Simulation summary

K2VFCl4 in P4/mmm
functional: r2SCAN+rVV10
average DOS within approximately ±0.4 eV of the Fermi level: 0.327 states/eV per atom
electron spin polarization in an energy window around EF: 100 %
maximum local spin moment: 1.625 Bohr magnetons